DFT results

| Compound | Symmetry | Case | Functional | Average Ni 2p3/2 binding energy in the initial-state approximation [eV] | Maximum Ni 2p3/2 BE difference between sites (initial-state estimate) [eV] |
|---|---|---|---|---|---|
| Ta3W2Ni4 | I4/mmm | element: Ni | r2SCAN, initial state alone | 852.87 | 0.06 |